DFT results

r2SCAN ΔSCF on r2SCAN+rVV10 geometries gives a surface Ru atom (bonded to 9 Ru, and to I of the adsorbate; level with the adsorbate-free surface's top heavy atom; one of 11 alike) beside reacted SiI4 (split into Si (on Ru) and 4 × I (on Ru)) on clean Ru(0001) surface (at a coverage of 0.99/nm²) (remark: its lab check passed, but had no case like this; other products may be lower) a Ru 3d5/2 core-level binding energy (CLBE, Fermi-level reference, aligned to one measured peak) of 279.71 eV, a Ru 3d5/2 CLS relative to the substrate component of -0.28 eV, a Ru 3d5/2 XPS shift due to initial-state effects, measured from the substrate's own peak of -0.25 eV and a Ru 3d5/2 XPS shift due to final-state effects, measured from the substrate's own peak of -0.03 eV.